Calculated properties

ZnI2 [P-3m1] / DD-r2SCANH / calculated band gap: 3.56 eV [expt.: ZnI2 (I41/acd): band gap 4.75 eV]
Mg5SSeTe3 [R3m], -1.6% uniaxial strain along [0001] / GW (G0W0@PBEsol) / calculated band gap: 2.90 eV
NaTaAs<sub>2</sub> [I-42d, No. 122] / hybrid DFT (HSE06) / calculated band gap: 1.23 eV
Ge<sub>3</sub>S<sub>2</sub>BrCl [Cm, No. 8] / DD-RSH-CAM+SOC / calculated band gap: 1.15 eV
CaBiS2Br [C2/m], +2% biaxial strain in the (010) plane / DFT (r2SCAN) / calculated band gap: 2.34 eV
stannite Cu<sub>2</sub>CdGeTe<sub>4</sub>, at 0.5 GPa / hybrid DFT (HSE06) / calculated band gap: 0.77 eV
Ru<sub>2</sub>AlSi [Fm-3m, No. 225], +0.5% uniaxial strain along [110] / hybrid DFT (HSE06) / calculated band gap: 0.00 eV
SnGe4Se4Te [R3m] / DFT (LDA) / calculated band gap: 0.31 eV
CsSnAlF<sub>6</sub> [P1, No. 1] / AM05 / calculated band gap: 4.53 eV
ZrTiTe<sub>4</sub> [P2/m, No. 10], -3% uniaxial strain along [001] / HSE06+D3(BJ) / calculated band gap: 0.00 eV
MgZnO2 [Cmmm], at 3 GPa / DSH (remark: doubtful: the k-points may have missed a band edge, or a crossing of bands) / calculated band gap: 5.35 eV [expt.: Mg0.5Zn0.5O (alloy): band gap 4.5 eV (film)]
SnGe6Si [I-4] / DFT-PBEsol / calculated band gap: 0.00 eV